4Hb-TaS2 [No. 194], -3% uniaxial strain parallel to [1-100] | rMGGAC | calculated band gap: 0.00 eV
V2GaS4 [No. 141], [110] axis strained by +2%, remaining dimensions unchanged | PBEsol | calculated band gap: 0.00 eV
CoI3 [No. 12] | rev-vdW-DF2 | calculated band gap: 0.52 eV
Ru2CoAgAl6 [Amm2] | HSE06 | calculated band gap: 0.00 eV
CTe2 [No. 60] | evGW0@r2SCAN | calculated band gap: 1.95 eV
C9H5N [No. 2], under 0.5 GPa pressure | r2SCAN+D3(BJ) | calculated band gap: 3.04 eV
CdHgSe2 [No. 123], under 1.5 GPa pressure | HSE06 | calculated band gap: 0.00 eV
Pd6Cu2B [No. 225], +3% biaxial strain parallel to (001), zero out-of-plane strain | OFR2 | calculated band gap: 0.00 eV